Computed values

Crystal  Case  Theory  Remark  Result
V_O near the a-HfO2/a-InGa3Zn2O8 interface  distance from interface 2 into the amorphous HfO2: 0.1 Å  HISS  one site in one model; a metastable level in HSE06; the same calculation in HSE06 missed its lab check  E(+1/0) − EV, with EV of amorphous InGa3Zn2O8 3.24 eV
V_O + H near the interface of a-Al2O3 on a-InGa3Zn2O8  distance from interface 1 into the amorphous InGa3Zn2O8: 0.3 Å  r2SCAN meta-GGA  one site in one model; one charge is only metastable; the glass itself may hold the carrier; the passivant doesn't stay bonded at the defect; includes a wider rearrangement of the stack; its depth differs with its charge; the same calculation in HSE06 missed its lab check  E(+3/+1) − EV, with EV of amorphous InGa3Zn2O8 1.96 eV